1. barium magnesium oxide BaMg2O3 (Immm, #71): r2SCAN density 4.90 g/cm³, energy above competing phases 46 meV/atom, cohesive energy 5.19 eV/atom
2. BaCa2CuFe2O7 (P4/mmm, #123): r2SCAN+U shear modulus 68 GPa, Young's modulus 176 GPa
3. Hf2Zr2Mn6InGa (P-3m1, #164): r2SCAN shear modulus 68 GPa, Young's modulus 163 GPa
4. zinc chromium telluride ZnCrTe2 (I-42d, #122): HSE06 computed band gap 0.00 eV